{"formula": "Rb3LaV2O8", "sg": "P21/m, #11", "xc": "DFT (r2SCAN)", "mean Bader basin volume V_Bader of Rb [Å3]": 24.7, "mean Bader basin volume V_Bader of La [Å3]": 18.6, "mean Bader basin volume V_Bader of V [Å3]": 7.4, "mean Bader basin volume V_Bader of O [Å3]": 16.7}
{"formula": "SrNi2Pt", "sg": "R-3m, #166", "xc": "DFT (r2SCAN)", "mean Bader basin volume V_Bader of Sr [Å3]": 19.8, "mean Bader basin volume V_Bader of Ni [Å3]": 15.7, "mean Bader basin volume V_Bader of Pt [Å3]": 26.5}
{"formula": "C22H16Ag4N14O12", "sg": "P-1, #2", "xc": "r²SCAN+rVV10", "mean Bader basin volume V_Bader of Ag [Å3]": 20.6, "mean Bader basin volume V_Bader of C [Å3]": 6.5, "mean Bader basin volume V_Bader of O [Å3]": 16.3, "mean Bader basin volume V_Bader of N [Å3]": 13.0, "mean Bader basin volume V_Bader of H [Å3]": 3.8}
{"formula": "La2Cu", "sg": "Cmcm, #63", "xc": "DFT (r2SCAN)", "mean Bader basin volume V_Bader of La [Å3]": 29.3, "mean Bader basin volume V_Bader of Cu [Å3]": 26.8}
{"formula": "C17H12F4O", "sg": "P-1, #2", "xc": "r²SCAN+rVV10", "mean Bader basin volume V_Bader of C [Å3]": 9.8, "mean Bader basin volume V_Bader of H [Å3]": 6.8, "mean Bader basin volume V_Bader of O [Å3]": 12.9, "mean Bader basin volume V_Bader of F [Å3]": 15.2}
{"formula": "CrMn2Ni9", "sg": "P4/mmm", "xc": "DFT (r2SCAN)", "mean Bader basin volume V_Bader of Cr [Å3]": 9.7, "mean Bader basin volume V_Bader of Mn [Å3]": 10.0, "mean Bader basin volume V_Bader of Ni [Å3]": 11.5}
{"formula": "LaMgNi10", "sg": "Pmmm, #47", "xc": "DFT (r2SCAN)", "mean Bader basin volume V_Bader of La [Å3]": 19.0, "mean Bader basin volume V_Bader of Mg [Å3]": 6.0, "mean Bader basin volume V_Bader of Ni [Å3]": 13.4}
{"formula": "In3Se", "sg": "Imma, #74", "xc": "r²SCAN+rVV10", "mean Bader basin volume V_Bader of In [Å3]": 25.6, "mean Bader basin volume V_Bader of Se [Å3]": 29.0}
{"formula": "Ba3Rh2RuO9", "sg": "R3m, #160", "xc": "DFT (r2SCAN)", "mean Bader basin volume V_Bader of Ba [Å3]": 22.3, "mean Bader basin volume V_Bader of Rh [Å3]": 10.7, "mean Bader basin volume V_Bader of Ru [Å3]": 9.7, "mean Bader basin volume V_Bader of O [Å3]": 12.2}
{"formula": "ZnTa2(P2O7)3", "sg": "P21/c, #14", "xc": "DFT (r2SCAN)", "mean Bader basin volume V_Bader of Zn [Å3]": 8.4, "mean Bader basin volume V_Bader of Ta [Å3]": 8.9, "mean Bader basin volume V_Bader of P [Å3]": 2.8, "mean Bader basin volume V_Bader of O [Å3]": 16.3}
{"formula": "Na3Pb2TaSe6", "sg": "C2/m, #12", "xc": "r²SCAN+rVV10", "mean Bader basin volume V_Bader of Na [Å3]": 9.8, "mean Bader basin volume V_Bader of Pb [Å3]": 24.7, "mean Bader basin volume V_Bader of Ta [Å3]": 13.8, "mean Bader basin volume V_Bader of Se [Å3]": 35.1}
{"formula": "Rb3CaF6", "sg": "P-1, #2", "xc": "DFT (r2SCAN)", "mean Bader basin volume V_Bader of Rb [Å3]": 25.6, "mean Bader basin volume V_Bader of Ca [Å3]": 11.9, "mean Bader basin volume V_Bader of F [Å3]": 17.5}
{"formula": "Zr2MoAl3", "sg": "R-3m, #166", "xc": "DFT (r2SCAN)", "mean Bader basin volume V_Bader of Zr [Å3]": 16.5, "mean Bader basin volume V_Bader of Mo [Å3]": 27.5, "mean Bader basin volume V_Bader of Al [Å3]": 15.6}
{"formula": "iron orthotitanate", "sg": "C2/c, #15", "xc": "r²SCAN+U", "mean Bader basin volume V_Bader of Fe [Å3]": 10.5, "mean Bader basin volume V_Bader of Ti [Å3]": 6.8, "mean Bader basin volume V_Bader of O [Å3]": 12.6}
{"formula": "RbLiMn2Cl6", "sg": "C2/c, #15", "xc": "r²SCAN+U+rVV10", "mean Bader basin volume V_Bader of Rb [Å3]": 26.5, "mean Bader basin volume V_Bader of Li [Å3]": 3.6, "mean Bader basin volume V_Bader of Mn [Å3]": 14.5, "mean Bader basin volume V_Bader of Cl [Å3]": 35.6}
{"formula": "TiTaZn4", "sg": "F-43m", "xc": "DFT (r2SCAN)", "mean Bader basin volume V_Bader of Ti [Å3]": 11.7, "mean Bader basin volume V_Bader of Ta [Å3]": 18.8, "mean Bader basin volume V_Bader of Zn [Å3]": 14.3}